Calculated properties

compound; system; theory; remark; result
amorphous InGaZnO4; "Ga atom (bonded to 4 O; 3.02 Å from the defect) at interstitial H (charge +1; as a hydroxyl; nearest metals Ga at 2.4 Å, Ga at 2.5 Å, Zn at 2.7 Å, Ga at 3.0 Å and Ga at 3.1 Å)"; LAK on r2SCAN geometries; "such values missed their lab check; a learned potential made the glass"; quadrupole interaction constant C_Q of the ⁷¹Ga nucleus 9.7 MHz
carbon on Si sites in the tetragonal WSi₂(110) / Ti-terminated TiN(111) coincidence interface; 1 solute per 0.71 nm², 4:9 surface unit cell match, twist angle 0.2°, TiN strain 1.2% and 0.4%; RPBE; "the same calculation in r2SCAN missed its lab check; an idealized interface, with no sites tried inside the TiN; the conductor would break within itself first"; Rice-Wang ΔW_sep per solute, solute retained on the cleaved TiN surface (< 0 embrittling) -0.61 eV
pristine ruthenium (0001) substrate; "Si atom (in C4H12N2Si; bonded to 2 N, and to 2 Ru of the surface) of reacted SiH2(NMe2)2 (split into C4H13N2Si (on Ru) and H (on Ru)), surface coverage 0.99 nm⁻²"; r2SCAN on r2SCAN+rVV10 geometries; other products may be lower; "ground-state q_Bader(Si) 2.14 e; Q_Bader of Si (final state, incl. core-hole charge) 1.35 e; change in adsorbate Bader electron population from the ground state to the core-hole state (overestimates electron transfer) 1.51"
body-centered cubic Ta; vacancy-mediated tin diffusion on the tantalum sublattice, path: the lowest for long-range travel; DFT-PBEsol; -; migration energy 0.98 eV